Calculated properties

bare GaAs(110), reaction H2S(g) → SH* + H* (dissociative adsorption; SH goes to the Ga atom and H to the As atom) at two bonded surface atoms (bare Ga and bare As), 1.35 nm² supercell by transition-state theory on RPBE//r2SCAN+rVV10 (remark: r2SCAN+rVV10 missed its lab check on barriers) => log10(rate/s⁻¹) per free site from the gas at 1 Torr, 400 °C -3.1, log10(rate/s⁻¹) per free site from the gas at 1 Torr, 550 °C -2.1, log10(rate/s⁻¹) per free site from the gas at 1 Torr, 700 °C -1.3, log10 of the rate coefficient in s⁻¹ for crossing the barrier out of the adsorbed state at 400 °C 6.3
hydroxylated rutile SnO2(110) with 4.7 on-top OH and 4.7 bridging OH per square nanometre, reaction O-Sn(iPr)(NMe2)2* + H2O → O-Sn(iPr)(NMe2)(OH)* + HNMe2 (co-reactant's ligand exchange; following O-H* + Sn(iPr)(NMe2)3 → O-Sn(iPr)(NMe2)2* + HNMe2; the grafted Sn is bonded to one O of the surface), 1.29 nm² supercell by transition-state theory on HSE06-D3(BJ)//r2SCAN+rVV10 (remark: r2SCAN+rVV10 missed its lab check on barriers; a lower path may exist; sensitive to the slab's thickness) => log10(rate/s⁻¹) per free site from the gas at 1 Torr, 100 °C 3.8, log10(rate/s⁻¹) per free site from the gas at 1 Torr, 200 °C 3.4, log10(rate/s⁻¹) per free site from the gas at 1 Torr, 300 °C 3.2, log10(rate/s⁻¹) per free site from the gas at 1 Torr, 400 °C 3.0, log10 of the rate coefficient in s⁻¹ for crossing the barrier out of the adsorbed state at 100 °C 6.4, log10 of the rate coefficient in s⁻¹ for crossing the barrier out of the adsorbed state at 200 °C 7.6
bare AlN (11-20) surface, reaction GaCl3(g) → GaCl2* + Cl* (dissociative adsorption; GaCl2 goes to the Al atom and Cl to the N atom) at two bonded surface atoms (bare Al and bare N), cell area 1.07 nm² by transition-state theory on HSE06-D3(BJ)//r2SCAN+rVV10 (remark: r2SCAN+rVV10 missed its lab check on barriers) => log10(r/s⁻¹) per free site from the gas at 1 Torr and 1350 °C 3.1, log10(r/s⁻¹) per free site from the gas at 1 Torr and 1600 °C 3.0, common logarithm of the rate coefficient in s⁻¹ for reaction from the adsorbed state at T = 1100 °C 2.1, common logarithm of the rate coefficient in s⁻¹ for reaction from the adsorbed state at T = 1350 °C 3.9, common logarithm of the rate coefficient in s⁻¹ for reaction from the adsorbed state at T = 1600 °C 5.2
(0001) surface of β-Si3N4 covered with NH2 (6.0 nm⁻²) and NH (6.0 nm⁻²), reaction N-SiH(NMe2)2* + N → N-Si(NMe2)2* + NH (hydrogen abstraction by a radical; following N-H* + SiH(NMe2)3 → N-SiH(NMe2)2* + HNMe2; the grafted Si is bonded to one NH of the surface), cell area 1.50 nm² by transition-state theory on rev-vdW-DF2//r2SCAN+rVV10 (remark: not checked against measurements; the products lie above the transition state) => log10(r/s⁻¹) per free site from the gas at 1 Torr and 100 °C 4.2, log10(r/s⁻¹) per free site from the gas at 1 Torr and 200 °C 4.4, log10(r/s⁻¹) per free site from the gas at 1 Torr and 300 °C 4.5, log10(r/s⁻¹) per free site from the gas at 1 Torr and 400 °C 4.6, common logarithm of the rate coefficient in s⁻¹ for reaction from the adsorbed state at T = 100 °C 9.7, common logarithm of the rate coefficient in s⁻¹ for reaction from the adsorbed state at T = 200 °C 10.3
α-cristobalite SiO2(101) with 4.9 single silanols per nm², reaction O-Co(C5H5)* + N2H4 → O-Co(NHNH2)* + CpH (co-reactant's ligand exchange; following O-H* + CoCp2 → O-Co(C5H5)* + CpH; the grafted Co is bonded to one O and one OH of the surface), 1.63 nm² cell by transition-state theory on ωB97M-V//r2SCAN+rVV10 (remark: r2SCAN+rVV10 missed its lab check on barriers; a lower path may exist; a spin crossing wasn't calculated; its electronic state is in doubt; the reference surface isn't in its lowest form; this method's largest rise lies between other states) => log10(rate/s⁻¹) per free site from the gas at 1 Torr, 300 °C -5.7, log10(rate/s⁻¹) per free site from the gas at 1 Torr, 400 °C -4.8
Ge(111):H (1 H per top Ge), etch step (*Ge)GeF3 + HF(g) → *GeH + GeF4(g) (HF breaking the last Ge-Ge back bond), cell area 1.25 nm² by transition-state theory on HSE06-D3(BJ)//r2SCAN+rVV10 (remark: r2SCAN+rVV10 missed its lab check on barriers) => log10(r/s⁻¹) for barrier crossing per vacant site from the gas at 1 Torr and 25 °C -28.0, log10(r/s⁻¹) for barrier crossing per vacant site from the gas at 1 Torr and 250 °C -14.9, log10(r/s⁻¹) for barrier crossing per vacant site from the gas at 1 Torr and 600 °C -7.8, common logarithm of the rate coefficient in s⁻¹ for crossing the barrier from the adsorbed state at 25 °C -23.3, common logarithm of the rate coefficient in s⁻¹ for crossing the barrier from the adsorbed state at 250 °C -8.2, common logarithm of the rate coefficient in s⁻¹ for crossing the barrier from the adsorbed state at 600 °C -0.1
fluorinated α-Al2O3(0001), with 10.2 F per nm², ligand transfer F* + HI → I* + HF, which hands I to a top Al atom (originally bonded to 2 O and 2 F), 1.37 nm² cell by transition-state theory on ωB97M-V//r2SCAN+rVV10 (remark: r2SCAN+rVV10 missed its lab check on barriers; a lower path may exist; the starting site has a lower form) => log10(rate/s⁻¹) per free site, from the gas at 1 Torr and 150 °C -0.6, log10(rate/s⁻¹) per free site, from the gas at 1 Torr and 250 °C 0.0, log10(rate/s⁻¹) per free site, from the gas at 1 Torr and 350 °C 0.4, log10 of the unimolecular rate constant in s⁻¹ at 150 °C, adsorbed state to transition state 6.0, log10 of the unimolecular rate constant in s⁻¹ at 250 °C, adsorbed state to transition state 7.2, log10 of the unimolecular rate constant in s⁻¹ at 350 °C, adsorbed state to transition state 8.0
Si(110), with one H on each top Si atom, etch step H2O2(g) → H2O (near the surface, with no covalent bond to it) + O (on the site's own Si and its neighbour Si), with the surface's Si-Si (the named bond) parted (the first reaction of H2O2 near the Si-Si chain bond of (*Si)(*SiH)2SiF), 1.25 nm² cell by transition-state theory on RPBE//r2SCAN+rVV10 (remark: r2SCAN+rVV10 missed its lab check on barriers; another bond may react more easily) => log10(r/s⁻¹) for barrier crossing per vacant site from the gas at 1 Torr and 25 °C -10.3, log10(r/s⁻¹) for barrier crossing per vacant site from the gas at 1 Torr and 250 °C -4.9, log10(r/s⁻¹) for barrier crossing per vacant site from the gas at 1 Torr and 600 °C -1.8
fivefold-coordinated site on ScF3(100), ligand transfer F* + SiHCl(CH3)2 → Cl* + SiHF(CH3)2, which hands Cl to a top Sc atom (originally bonded to 5 F), 1.62 nm² supercell by transition-state theory on RPBE//r2SCAN+rVV10 (remark: r2SCAN+rVV10 missed its lab check on barriers; a lower path may exist) => log10(rate/s⁻¹) per free site, from the gas at 1 Torr and 150 °C -12.0, log10(rate/s⁻¹) per free site, from the gas at 1 Torr and 250 °C -9.8, log10(rate/s⁻¹) per free site, from the gas at 1 Torr and 350 °C -8.3
amorphous Si2N2O surface bearing 1.7 NH2 groups, 3.4 OH groups and 3.4 NH groups per square nanometer, etch step (*NH)2(*O)Si(OH) + H2O(g) → (*NH)2Si(OH)2 + *OH (H2O breaking the Si-O back bond), cleavage of the 1.66 Å bond of the Si initially coordinated by O at 1.62 and 1.66 Å and N at 1.70 and 1.73 Å, cell area 1.18 nm² by transition-state theory on HSE06-D3(BJ)//r2SCAN+rVV10 (remark: r2SCAN+rVV10 missed its lab check on barriers; a lower path may exist; its edge-sharing tetrahedra may be unusually reactive; one patch of a glass that a learned potential made; one site of one small amorphous model; the surface is metastable, as it has a lower form) => log10(r/s⁻¹) for barrier crossing per vacant site from the gas at 1 Torr and 250 °C -13.2, log10(r/s⁻¹) for barrier crossing per vacant site from the gas at 1 Torr and 600 °C -6.9, common logarithm of the rate coefficient in s⁻¹ for crossing the barrier from the adsorbed state at 25 °C -25.3, common logarithm of the rate coefficient in s⁻¹ for crossing the barrier from the adsorbed state at 250 °C -9.0, common logarithm of the rate coefficient in s⁻¹ for crossing the barrier from the adsorbed state at 600 °C -0.3
H-terminated 3C-SiC(001)-(2×1), reaction CH4(g) + H* → CH3* + H2(g) (exchange with a surface group; the two bonds swap partners) at a surface Si atom, 1.52 nm² supercell by transition-state theory on rev-vdW-DF2//r2SCAN+rVV10 (remark: not checked against measurements) => log10(rate/s⁻¹) per free site from the gas at 1 Torr, 1100 °C -8.0, log10(rate/s⁻¹) per free site from the gas at 1 Torr, 1350 °C -6.2, log10(rate/s⁻¹) per free site from the gas at 1 Torr, 1600 °C -4.8
fluorinated (-111) surface of monoclinic ZrO2 with 18.0 F atoms per nm², ligand transfer F* + AlCl(CH3)2 → Cl* + AlF(CH3)2, which hands Cl to a top Zr atom (originally bonded to 5 F and 3 O; already with 1 Cl in place of as many F), 1.33 nm² supercell by transition-state theory on HSE06-D3(BJ)//r2SCAN+rVV10 (remark: r2SCAN+rVV10 missed its lab check on barriers; a lower path may exist; the products lie above the transition state; the starting surface has a lower form; the surface is metastable, as it has a lower form) => log10(rate/s⁻¹) per free site, from the gas at 1 Torr and 350 °C 4.0, log10 of the unimolecular rate constant in s⁻¹ at 150 °C, adsorbed state to transition state 1.2, log10 of the unimolecular rate constant in s⁻¹ at 250 °C, adsorbed state to transition state 3.3, log10 of the unimolecular rate constant in s⁻¹ at 350 °C, adsorbed state to transition state 4.8
Si0.5Ge0.5(100)(2×1) with two F per dimer (one on each atom), etch step F2(g) → F (on a further Si) + F (on the site's neighbour Ge and a further Ge), with the surface's Ge-Ge parted (the first reaction of F2 near the Si-Ge back bond of (*Ge)2(*GeF)SiF), at a site with one Si that starts bonded to F at 1.59, Ge at 2.38, Ge at 2.39 and Ge at 2.46 Å, 1.22 nm² cell by transition-state theory on HSE06-D3(BJ)//r2SCAN+rVV10 (remark: r2SCAN+rVV10 missed its lab check on barriers; another bond may react more easily; one random arrangement of the alloy) => log10(r/s⁻¹) for barrier crossing per vacant site from the gas at 1 Torr and 25 °C -0.1, log10(r/s⁻¹) for barrier crossing per vacant site from the gas at 1 Torr and 250 °C 1.2, log10(r/s⁻¹) for barrier crossing per vacant site from the gas at 1 Torr and 600 °C 2.0
bare GaSb(110), reaction SiH4(g) → SiH3* + H* (dissociative adsorption; SiH3 goes to the Ga atom and H to the Sb atom) at two bonded surface atoms (bare Ga and bare Sb), 1.58 nm² supercell by transition-state theory on RPBE//r2SCAN+rVV10 (remark: r2SCAN+rVV10 missed its lab check on barriers) => log10(rate/s⁻¹) per free site from the gas at 1 Torr, 400 °C -6.2, log10(rate/s⁻¹) per free site from the gas at 1 Torr, 550 °C -4.4, log10(rate/s⁻¹) per free site from the gas at 1 Torr, 700 °C -3.1
clean InN(0001)-2×2 with In adatoms, reaction C3H8(g) → CH(CH3)2* + H* (dissociative adsorption; CH(CH3)2 goes to the In adatom and H to the In rest atom) at an adatom and the nearest rest atom (bare In and bare In), 1.30 nm² cell by transition-state theory on r2SCAN+rVV10 (remark: this method missed its lab check on barriers; the path was followed in a higher electronic state) => log10(rate/s⁻¹) per free site from the gas at 1 Torr, 400 °C -7.8, log10(rate/s⁻¹) per free site from the gas at 1 Torr, 550 °C -6.0, log10(rate/s⁻¹) per free site from the gas at 1 Torr, 700 °C -4.7
bare InSb(110), reaction CBr4(g) → CBr3* + Br* (dissociative adsorption; CBr3 goes to the Sb atom and Br to the In atom) at two bonded surface atoms (bare In and bare Sb), 1.80 nm² supercell by transition-state theory on RPBE//r2SCAN+rVV10 (remark: r2SCAN+rVV10 missed its lab check on barriers; its electronic state is in doubt; this method's largest rise lies between other states) => log10(rate/s⁻¹) per free site from the gas at 1 Torr, 300 °C -2.3, log10(rate/s⁻¹) per free site from the gas at 1 Torr, 400 °C -1.6, log10(rate/s⁻¹) per free site from the gas at 1 Torr, 500 °C -1.0